First-principles data

Task: estimate the transition-state theory on HSE06-D3(BJ)//r2SCAN+rVV10 result for the reaction F* + Hf(MeCp)2Me(OMe) → OMe* + Hf(MeCp)2MeF (Hf(MeCp)2Me(OMe) = methoxo(methyl)bis(methylcyclopentadienyl)hafnium) on a-SiO2 with 4.1 F/nm² (1.45 nm² cell, gas at 10 Pa) (remark: not checked against measurements; one patch of a glass that a learned potential made; the slab has a lower form).
Answer: log10(k_des/s⁻¹) of the gaseous product at 250 °C 12.6

Q: What does transition-state theory on optB88-vdW//r2SCAN+rVV10 give for the reaction [C4H9S]* + Cu(hfac)2 → hfac* + [C4H9S]Cu(hfac) (Cu(hfac)2 = bis(hexafluoroacetylacetonato)copper) at a full inhibitor layer of butanethiol (bound by BuSH → C4H9S* + ½ H2; 6.1 per nm²), less one molecule per cell, on clean Cu(111) (1.48 nm² cell, gas at 10 Pa) (remark: not checked against measurements; a surface atom is drawn up, over an unknown barrier; from a constrained structure, not a true saddle; the adsorbed precursor is ionized, so this holds only at about one per cell; with estimated vibrations)?
A: The Arrhenius activation energy of the surface reaction starting from the adsorbed state at 250 °C is 1.99 eV and the log k (base 10, k in s⁻¹) for the surface reaction from the adsorbed state at 250 °C is -5.2.

Task: estimate the rev-vdW-DF2//r2SCAN+rVV10 result for the reaction HfCp2Me2 → C12H15Hf* + H* (by C-H scission; HfCp2Me2 = bis(cyclopentadienyl)dimethylhafnium) at a full inhibitor layer of trimethoxy(propyl)silane (bound by Si(nPr)(OMe)3 → SiC6H15O3* + ½ H2; 1.9 per nm²) on bare Ru(0001) (1.57 nm² cell) (remark: not checked against measurements; the inhibitors move aside, over an unknown barrier).
Answer: reaction energy before product desorption, relative to the separated reactants 0.11 eV

Q: What does transition-state theory on optB88-vdW//r2SCAN+rVV10 give for the reaction Mo(cht)(CO)2* + H2 → MoH(cht)(CO)2* + H* (with that H on an atom that held the fragment, with further changes of bonds) on non-crystalline HfO2 (OH coverage 6.7 nm⁻²) carrying the Mo(cht)(CO)2* fragment of Mo(cht)(CO)3 → Mo(cht)(CO)2* + CO (1.19 nm² cell, gas at 10 Pa) (remark: not checked against measurements; one patch of a glass that a learned potential made; other bonds change too; the precursor's own reaction is doubtful; the reference surface relaxed to a lower form; the saddle may be that of another motion; the surface rearranged as it relaxed; with estimated vibrations)?
A: The log k (base 10, k in s⁻¹) for the surface reaction from the adsorbed state at 250 °C is 2.6.

Q: What does transition-state theory on r2SCAN+rVV10 give for the reaction Ru(chd)(CO)3 → Ru(chd)(CO)2* + CO* (Ru(chd)(CO)3 = tricarbonyl(1,3-cyclohexadiene)ruthenium) at a full inhibitor layer of aniline (bound by aniline → C6H6N* + ½ H2; 4.5 per nm²) on pristine (100) surface of TiN (1.78 nm² cell, gas at 10 Pa) (remark: not checked against measurements; from a constrained structure, not a true saddle; with estimated vibrations)?
A: The Arrhenius activation energy of the surface reaction starting from the adsorbed state at 250 °C is 4.47 eV, the log10 of the forward prefactor in s⁻¹ at 250 °C, with the adsorbed state as the initial state is 11.3, the log k (base 10, k in s⁻¹) for the surface reaction from the adsorbed state at 250 °C is -31.7 and the log10 of the reaction probability per impingement at T = 250 °C is -46.0.

Q: What does transition-state theory on r2SCAN+rVV10 give for the reaction MoCp2H2 → C10H11Mo* + H* (by C-H scission; MoCp2H2 = bis(cyclopentadienyl)dihydridomolybdenum) at a full inhibitor layer of butanethiol (bound by BuSH → C4H9S* + ½ H2; 6.1 per nm²), less one molecule per cell, on clean W(110) (1.48 nm² cell, gas at 10 Pa) (remark: not checked against measurements; an unconfirmed saddle; assumes that the H is carried off; the inhibitors move aside, over an unknown barrier; the reference layer relaxed to a lower form; with estimated vibrations)?
A: The log10 of the net rate per site in s⁻¹ at 150 °C, ignoring competing reactions is -5.5, the log10 of the net rate per site in s⁻¹ at 250 °C, ignoring competing reactions is -4.7 and the log10 of the net rate per site in s⁻¹ at 350 °C, ignoring competing reactions is -4.0.

Q: What does transition-state theory on r2SCAN+rVV10 give for the reaction [C6H17N2Si]* + Ru(tmm)(CO)3 → [C6H17N2Si]Ru(tmm)(CO)2* + CO (Ru(tmm)(CO)3 = tricarbonyl(trimethylenemethane)ruthenium) at a full inhibitor layer of bis(dimethylamino)dimethylsilane (bound by SiMe2(NMe2)2 → SiC6H17N2* + ½ H2; 2.0 per nm²) on clean Mo(110) (1.54 nm² cell, gas at 10 Pa) (remark: not checked against measurements; an upper limit; from a constrained structure, not a true saddle; the final products' energy is unknown; the true top may be higher; with estimated vibrations)?
A: The log10 of the net rate per site in s⁻¹ at 150 °C, ignoring competing reactions is -19.3, the log10 of the net rate per site in s⁻¹ at 250 °C, ignoring competing reactions is -16.2 and the log10 of the net rate per site in s⁻¹ at 350 °C, ignoring competing reactions is -14.0.

Task: estimate the optB88-vdW//r2SCAN+rVV10 result for H2 adsorbed on Si(100)-(2×1), with one H on each dimer atom, carrying the product of Si-H* + Ru(EtCp)(dmpd) → Si-Ru(EtCp)* + Hdmpd (1.18 nm² cell) (remark: not checked against measurements; the reference surface relaxed to a lower form).
Answer: molecular ΔE_ads (negative for binding) -0.30 eV

Q: What does transition-state theory on optB88-vdW//r2SCAN+rVV10 give for the reaction MoO2Cl2 → MoO2Cl2* (in which the surface's Ge-Si bond parts) on (2×1)-reconstructed Si0.5Ge0.5(100) with each dimer atom capped by one H (1.22 nm² cell, gas at 10 Pa) (remark: r2SCAN+rVV10 missed its lab check on sticking probabilities; a spin crossing wasn't calculated; one random arrangement of the alloy; with estimated vibrations)?
A: The log k (base 10, k in s⁻¹) for the surface reaction from the adsorbed state at 250 °C is 3.9.

Task: estimate the transition-state theory on HSE06-D3(BJ)//r2SCAN+rVV10 result for tetrakis(dimethylamido)hafnium adsorbed on a full inhibitor layer of pyridine (bound by pyridine → C5H4N* + H*; 2.0 per nm²) on a-MoO3 surface (4.1 OH nm⁻²) representing the native oxide of molybdenum (1.46 nm² cell, gas at 10 Pa) (remark: not checked against measurements; its electronic state is in doubt; one patch of a glass that a learned potential made; with estimated vibrations).
Answer: log10 θeq of the intact molecule at 250 °C, neglecting reactions -6.1

Q: What does transition-state theory on optB88-vdW//r2SCAN+rVV10 give for the reaction Ru(CO)3(dmbd·H)* + H2 → RuH(CO)3* + dmbd·H2 on amorphous WO3 with 4.1 OH per nm² (a model of tungsten's native oxide), carrying the product of O-H* + Ru(dmbd)(CO)3 → O-Ru(CO)3(dmbd·H)* (1.46 nm² cell, gas at 10 Pa) (remark: not checked against measurements; a higher saddle may lie on the way; one patch of a glass that a learned potential made)?
A: The Arrhenius activation energy of the surface reaction starting from the adsorbed state at 250 °C is 1.19 eV, the log k (base 10, k in s⁻¹) for the surface reaction from the adsorbed state at 250 °C is 0.7, the log10(k_−1/s⁻¹) for the reverse step at 250 °C is 6.6 and the log10 of the reaction probability per impingement at T = 250 °C is -11.8.

Q: What does r2SCAN+rVV10 give for the reaction Ru(PhEt)* + H2 → RuH(PhEt·H)* on amorphous Si3N4 with 4.3 NH2 and 4.3 NH per nm², carrying the product of Ru(PhEt)(Et-chd) → Ru(PhEt)* + Et-chd (1.16 nm² cell) (remark: not checked against measurements; a lower path may exist; a spin crossing wasn't calculated; its edge-sharing tetrahedra may be unusually reactive; one patch of a glass that a learned potential made; the precursor's own reaction is doubtful; the reference surface relaxed to a lower form; the slab has a lower form; the surface rearranged as it relaxed)?
A: The transition-state energy referenced to the reactants at infinite separation is 0.27 eV and the largest step barrier relative to a minimum on the path is 1.79 eV.